DFT-r2SCAN gives Sc10Ga3Bi3 (P-62m) a bulk modulus B of 75 GPa.
r2SCAN+U predicts that Ba2MnV2O8(OH) (#11) has a bulk modulus B of 80 GPa.